r2SCAN+rVV10 gives a free-standing (100) film of 5 cation layers cut from antipolar orthorhombic (Pbca) Hf0.5Zr0.5O2 (indexed on a 10.0 × 5.2 × 5.1 Å cell, Hf and Zr in alternate planes, bare) (remark: not checked against measurements) an in-plane surface stress τ in the direction of the 5.06 Å cell vector (positive in tension) of 0.74 N/m, a surface stress component perpendicular to the 5.06 Å axis (positive in tension) of 1.44 N/m and an absolute off-diagonal component of the surface stress tensor, with one axis along the 5.06 Å cell edge of 2.76 N/m. r2SCAN+rVV10 predicts that a free-standing (101) film of 12 cation layers cut from polar orthorhombic (Pca21) ZrO2 (polar axis c, with 1 × (F⁻ added on the positive face and O replaced by F on the negative face) per 37 Å² cell) (remark: not checked against measurements) has an in-plane surface stress τ in the direction of the 5.06 Å cell vector (positive in tension) of 0.40 N/m, a surface stress component perpendicular to the 5.06 Å axis (positive in tension) of 4.95 N/m and an absolute off-diagonal component of the surface stress tensor, with one axis along the 5.06 Å cell edge of 0.56 N/m.